Calculations on one CO2 molecule on free-standing monolayer h-BN with a ten-atom hole (two fused rings) whose 8 rim atoms each carry one H (the relaxed defect's two sides differ, and one is called the upper, in its physisorption well on the upper side) with r2SCAN+rVV10 yield a nearest C–H distance (C in the molecule, H in the sheet) of 2.77 angstrom, a nearest C–B distance (C in the molecule, B in the sheet) of 3.31 angstrom, a longest C-O bond length in the molecule of 1.170 Å, a maximum atomic displacement in the sheet of 0.60 angstrom and a total magnetization of 0.00 μB.